r2SCAN gives the (11-20) surface of WMoN2 (P3m1) (5.6 Å film) a N(E) within ~0.2 eV of EF of 0.471 states/eV per atom. AM05 predicts that the (001) surface of ZrSi2 (Cmcm) (9.2 Å film) has a N(E) within ~0.2 eV of EF of 0.380 states/eV per atom. PBEsol predicts that the (11-20) surface of rhombohedral Bi (R-3m) (13.6 Å film) has a N(E) within ~0.2 eV of EF of 0.312 states/eV per atom. PBEsol predicts that MgAl5(010) (C2/m, no. 12) (7.3 Å thick) has a N(E) within ~0.2 eV of EF of 0.481 states/eV per atom. PBEsol predicts that PdNiInSb (Pmn21) has a N(E) within ~0.2 eV of EF of 0.343 states/eV per atom. r2SCAN gives the (10-11) surface of AlB2-type ScB2 (P6/mmm) (10.7 Å film) a N(E) within ~0.2 eV of EF of 0.315 states/eV per atom. PW91 predicts that rock-salt ZrN(001) (Fm-3m, no. 225) (4.6 Å thick) has a N(E) within ~0.2 eV of EF of 0.424 states/eV per atom. In the lab, Co (phase not stated) shows an ordered moment of 1.71 μB (for Co, spin moment, 3d plus 4s, neutron diffraction). LDA gives dhcp Co (P63/mmc, no. 194) a N(E) within ~0.2 eV of EF of 0.964 states/eV per atom, a Fermi-surface average of vF of 3.107 10⁵ m/s, a spin polarization near the Fermi level of -64.69 % and a maximum local spin moment of 1.642 μ_B. PBEsol predicts that a (100) film of TiNbO4 (about 10 Å thick ({110} on the underlying tetragonal axes)) has a N(E) within ~0.2 eV of EF of 0.444 states/eV per atom. PBE predicts that the (010) surface of TaWMo (Cmmm) (20.3 Å film) has a N(E) within ~0.2 eV of EF of 0.585 states/eV per atom. PBE predicts that the (11-20) surface of PdAu (R-3m) (9.9 Å film) (remark: doubtful) has a N(E) within ~0.2 eV of EF of 0.793 states/eV per atom. PBEsol gives the (001) surface of Cu2Sb-type MnAlGe (P4/nmm) (5.8 Å film) (remark: doubtful) a N(E) within ~0.2 eV of EF of 0.434 states/eV per atom and a spin polarization near the Fermi level of 23.11 %. r2SCAN+SOC predicts that YRu2P2(100) (I4/mmm, no. 139) (8.0 Å thick) has a N(E) within ~0.2 eV of EF of 0.526 states/eV per atom. PBEsol predicts that AlV(11-20) (P-6m2, no. 187) (6.8 Å thick) has a N(E) within ~0.2 eV of EF of 1.070 states/eV per atom. PBE+U+D3(BJ) gives InCu3O2 (R-3m) (remark: doubtful) a N(E) within ~0.2 eV of EF of 0.027 states/eV per atom. PBE predicts that a (11-20) film of TiCu (about 8 Å thick) has a N(E) within ~0.2 eV of EF of 1.212 states/eV per atom.